compound	space group	functional	result
HfRuIr₆	#123	r2SCAN	unscreened Drude plasma frequency ħω_p 5.67 eV; plasmonic figure of merit −ε′/ε″ at 633 nm 0.21; opaque-surface solar absorptance α_sol 30 %; visible light transmittance of a 10 nm film 11 %; spectral width of the indefinite-permittivity range 0.00 eV; avg. Im ε_inter for λ from 800 to 2500 nm 70
CuZn₂In	#11	r2SCAN	unscreened Drude plasma frequency ħω_p 7.67 eV; minimum unscreened plasma energy over polarizations 6.74 eV; energy of the lowest-lying plasmon 11.96 eV; plasmonic figure of merit −ε′/ε″ at 633 nm 0.95; opaque-surface solar absorptance α_sol 18 %; visible light transmittance of a 10 nm film 12 %
Pd₃Te₈	#148	r²SCAN+rVV10	unscreened Drude plasma frequency ħω_p 4.73 eV; minimum unscreened plasma energy over polarizations 4.00 eV; plasmonic figure of merit −ε′/ε″ at 633 nm 0.32; opaque-surface solar absorptance α_sol 33 %; visible light transmittance of a 10 nm film 23 %; avg. Im ε_inter for λ from 800 to 2500 nm 45
CaMg3In4	P4/mmm	r2SCAN	unscreened Drude plasma frequency ħω_p 6.96 eV; minimum unscreened plasma energy over polarizations 6.72 eV; energy of the lowest-lying plasmon 11.37 eV; plasmonic figure of merit −ε′/ε″ at 633 nm 1.6; opaque-surface solar absorptance α_sol 18 %; visible light transmittance of a 10 nm film 26 %